Ru (0001), bare, tricarbonyl(trimethylenemethane)ruthenium adsorbed on a full inhibitor layer of imidazole (bound by imidazole → C3H3N2* + ½ H2; 4.4 per nm²), less one molecule per cell,, 1.57 nm² cell, gas at 10 Pa / transition-state theory on rev-vdW-DF2//r²SCAN+rVV10 (remark: not checked against measurements; with estimated vibrations) / log10 of the equilibrium fractional coverage by the intact molecule, ignoring reactions (250 °C): -8.3
W (110), bare, TaCl5 adsorbed on a full inhibitor layer of butanethiol (bound by BuSH → C4H9S* + ½ H2; 6.1 per nm²), less one molecule per cell,, 1.48 nm² cell, gas at 10 Pa / transition-state theory on optB88-vdW//r²SCAN+rVV10 (remark: not checked against measurements; it binds more strongly between the inhibitors; rates may be too high at low temperature; the adsorbed precursor is ionized, so this holds only at about one per cell; the reference layer relaxed to a lower form; with estimated vibrations) / log10 of the equilibrium fractional coverage by the intact molecule, ignoring reactions (400 °C): -5.3
unpassivated a-Al₂O₃ slab without adsorbates, tricarbonyl(trimethylenemethane)ruthenium adsorbed on a full inhibitor layer of aniline (bound by aniline → C6H6N* + H*; 2.7 per nm²), 1.11 nm² cell, gas at 10 Pa / transition-state theory on ωB97M-V//r²SCAN+rVV10 (remark: not checked against measurements; one patch of a glass that a learned potential made; with estimated vibrations) / log10 of the equilibrium fractional coverage by the intact molecule, ignoring reactions (250 °C): -3.7
Si(100)-(2×1), with one H on each dimer atom, carrying the product of Ru(dmbd)(CO)3 → Ru(dmbd)(CO)2* + CO, H2 adsorbed, 1.18 nm² cell, gas at 10 Pa / transition-state theory on HSE06-D3(BJ)//r²SCAN+rVV10 (remark: not checked against measurements) / log10 of the equilibrium fractional coverage by the intact molecule, ignoring reactions (250 °C): -7.3
non-crystalline HfO₂ with 6.7 surface OH groups per square nanometer, (cyclopentadienyl)trimethoxohafnium adsorbed on a full inhibitor layer of aniline (bound by aniline + OH* → C6H6N* + H2O; 4.2 per nm²), 1.19 nm² cell, gas at 10 Pa / transition-state theory on rev-vdW-DF2//r²SCAN+rVV10 (remark: not checked against measurements; one patch of a glass that a learned potential made; with estimated vibrations) / log10 of the equilibrium fractional coverage by the intact molecule, ignoring reactions (250 °C): -9.7
amorphous SiO2 with 4.1 OH per nm², MoO2Cl2 adsorbed on a full inhibitor layer of (dimethylamino)dimethyl(octyl)silane (bound by SiMe2(nOct)(NMe2) + H* → SiC10H23* + C2H7N; 2.8 per nm²), 1.45 nm² cell, gas at 10 Pa / transition-state theory on ωB97M-V//r²SCAN+rVV10 (remark: not checked against measurements; one patch of a glass that a learned potential made; the slab has a lower form; with estimated vibrations) / log10 of the equilibrium fractional coverage by the intact molecule, ignoring reactions (400 °C): -7.9
bare Cu(111), dicarbonyl(cyclopentadienyl)(ethyl)ruthenium adsorbed on a full inhibitor layer of aniline (bound by aniline → C6H6N* + ½ H2; 5.4 per nm²), less one molecule per cell,, 1.48 nm² cell, gas at 10 Pa / transition-state theory on r²SCAN+rVV10 (remark: not checked against measurements; with estimated vibrations) / log10 of the equilibrium fractional coverage by the intact molecule, ignoring reactions (250 °C): -9.4
Co (0001), bare, tris(acetylacetonato)ruthenium adsorbed, 1.47 nm² cell, gas at 10 Pa / transition-state theory on optB88-vdW//r²SCAN+rVV10 (remark: not checked against measurements; crowded by its periodic images; the adsorbed molecule has a nearly broken bond) / log10 of the equilibrium fractional coverage by the intact molecule, ignoring reactions (250 °C): 0.0
bare TiN(100), (1,3-cyclohexadiene)(p-cymene)ruthenium adsorbed on a full inhibitor layer of acetic acid (bound by AcOH → C2H3O2* + ½ H2; 5.6 per nm²), less one molecule per cell,, 1.78 nm² cell, gas at 10 Pa / transition-state theory on optB88-vdW//r²SCAN+rVV10 (remark: not checked against measurements; with estimated vibrations) / log10 of the equilibrium fractional coverage by the intact molecule, ignoring reactions (250 °C): -3.7
θ-TaN(0001) with a complete NH layer occupying the sites of the next N layer, Mo(CO)6 adsorbed, 0.89 nm² cell, gas at 10 Pa / transition-state theory on rev-vdW-DF2//r²SCAN+rVV10 (remark: not checked against measurements; its electronic state is in doubt) / log10 of the equilibrium fractional coverage by the intact molecule, ignoring reactions (250 °C): -10.0
bare (001) face of TiSi₂ in the C54 structure (Strukturbericht notation), MoO2Cl2 adsorbed on a full inhibitor layer of aniline (bound by aniline → C6H6N* + H*; 4.5 per nm²), less one molecule per cell,, 1.57 nm² cell, gas at 10 Pa / transition-state theory on rev-vdW-DF2//r²SCAN+rVV10 (remark: not checked against measurements; a ligand has nearly transferred in the adsorbed state; the slab has a lower form; with estimated vibrations) / log10 of the equilibrium fractional coverage by the intact molecule, ignoring reactions (400 °C): 0.0
Mo (110), bare, (1,3-cyclohexadiene)(p-cymene)ruthenium adsorbed, 1.12 nm² cell, gas at 10 Pa / transition-state theory on r²SCAN+rVV10 (remark: crowded by its periodic images; the adsorbed molecule has a nearly broken bond) / log10 of the equilibrium fractional coverage by the intact molecule, ignoring reactions (250 °C): 0.0
amorphous WO3 with 4.1 OH per nm² (a model of tungsten's native oxide), carrying the product of MoF6 → MoF5* + F*, H2 adsorbed, 1.46 nm² cell, gas at 10 Pa / transition-state theory on rev-vdW-DF2//r²SCAN+rVV10 (remark: not checked against measurements; one patch of a glass that a learned potential made; the precursor's own reaction is doubtful) / log10 of the equilibrium fractional coverage by the intact molecule, ignoring reactions (250 °C): -8.0
wurtzite CoO(0001) with 5.7 bridging OH per nm² (a model of cobalt's native oxide), tetrakis(dimethylamido)hafnium adsorbed on a full inhibitor layer of bis(dimethylamino)dimethylsilane (bound by SiMe2(NMe2)2 + H* → SiC4H12N* + C2H7N; 2.8 per nm²), less one molecule per cell,, 1.40 nm² cell, gas at 10 Pa / transition-state theory on rev-vdW-DF2//r²SCAN+rVV10 (remark: not checked against measurements; this method nearly closes the oxide's gap; with estimated vibrations) / log10 of the equilibrium fractional coverage by the intact molecule, ignoring reactions (250 °C): -9.3
hydroxylated wurtzite ZnO(0001), with 5.6 bridging OH per nm², (cyclopentadienyl)tris(dimethylamido)hafnium adsorbed, 1.08 nm² cell, gas at 10 Pa / transition-state theory on optB88-vdW//r²SCAN+rVV10 (remark: not checked against measurements; a lower, reacted state exists; includes a rearrangement of the surface; the adsorbed molecule has a nearly broken bond; the polar slab has an unscreened field) / log10 of the equilibrium fractional coverage by the intact molecule, ignoring reactions (250 °C): 0.0
hydroxylated m-ZrO₂(1̄11) surface (bridging OH density 4.5 nm⁻²) with the adsorbed O-MoOCl₃* formed by O-H* + MoOCl₄ → O-MoOCl₃* + HCl, H2 adsorbed, 1.33 nm² cell, gas at 10 Pa / transition-state theory on ωB97M-V//r²SCAN+rVV10 (remark: not checked against measurements) / log10 of the equilibrium fractional coverage by the intact molecule, ignoring reactions (250 °C): -7.8
(2×1)-reconstructed Si₀.₅Ge₀.₅(100) with each dimer atom capped by one Cl, (tert-butyl)phosphine adsorbed, 1.22 nm² cell, gas at 10 Pa / transition-state theory on rev-vdW-DF2//r²SCAN+rVV10 (remark: not checked against measurements; a lower, reacted state exists; one random arrangement of the alloy) / log10 of the equilibrium fractional coverage by the intact molecule, ignoring reactions (250 °C): -11.5